First-principles data

- a free-standing (001) film of 6 cation layers cut from monoclinic (P21/c) HfO2, 2×1 cell, bare, doped with 2 Al for Hf and 1 O vacancy per 53 Å² cell, dopants in the second cation layer: one-shot HSE06 on r²SCAN+rVV10 orbitals and geometries (remark: not checked against measurements; the k-mesh can miss a band edge) ionization energy (IE) on the side nearer the dopant atoms 7.56 eV, IP (far surface) 7.66 eV, E_vac − E_CBM at the surface near the dopants 2.68 eV, EA (far face) 2.78 eV, theoretical E_g (counting any surface states) 4.88 eV